DFT results

We ran PBE+D3(BJ) on monoclinic Mg₂CdZn₃O₆ (space group Pm, No. 6) (remark: doubtful: it includes the strain energy of another functional's geometry) and found that its E_mix (ref. MgZnO₂ and CdZnO₂, both Pm) is 23.85 meV per atom.